According to GGA-PBEsol, CsK2AsO4 (#121) (remark: doubtful) has a hole effective mass (harmonic mean over directions) of 3.326 m0.

According to SevenNet-l3i5 (machine-learned potential), MoPt2Cu (P4/mmm) has a C44 of 79.52 GPa, a Poisson's ratio (Voigt–Reuss–Hill average) of 0.327, a polycrystalline P-wave velocity of 4.331 km/s, a transverse elastic wave velocity in the polycrystal of 2.194 km/s and a Debye temperature from elastic wave velocities of 297.8 K.

At the r²SCAN level, TiPtSi (#186) shows a formation energy per atom of -1.00 eV atom⁻¹.

At the HSE level, SiGe (#166) (+2% biaxial strain in the (11-20) plane) shows a calculated band gap of 0.76 eV. Experimentally, Si0.5Ge0.5 (alloy, amorphous) has an optical gap of 1.45 eV (film, hydrogenated a-Si,Ge:H, about 50 at.% Ge, glow discharge, Tauc plot).

At the GFN1-xTB (tight binding) level, In3Al2P3As2 (#160) (at 6 GPa) (remark: without LO-TO splitting) shows a highest Γ-point phonon frequency of 450 cm-1.

According to HSE, Ge5Si3 (#160) (+2.4% uniaxial strain along [11-20], other dimensions held) (remark: without LO-TO splitting) has a highest Γ-point phonon frequency of 411 cm-1.

According to r²SCAN, WNiB (#63) has a formation energy per atom of -0.28 eV atom⁻¹.

At the B1WC level, Ge2As2Te5 (#164) (-1.6% biaxial strain in the (10-10) plane) (remark: doubtful) shows a calculated direct gap Eg,dir of 0.816 eV.

According to B3LYP, Si (#12) (+1.5% biaxial strain in the (001) plane) has a calculated band gap of 1.32 eV. In experiments on unstrained Si (Fd-3m), the band gap is 1.11 eV (300 K).

According to r²SCAN, Li2SnO3 (#65) has a lowest ω_opt(Γ) (< 0 if imaginary) of 243.3 cm-1.

At the MACE-MPA-0 (machine-learned potential) level, MoCuAl4 (#123) (remark: doubtful: it relaxed to a cell whose proportions differ from the given one's by over 8%) shows a C11 of 73.65 GPa, a C12 of 129.0 GPa, a C13 of 85.13 GPa, a C33 of 148.5 GPa and a C44 of 63.97 GPa.

At the HSE12 level, Ta2MnRu (#225) shows a bulk elastic modulus of 272 GPa.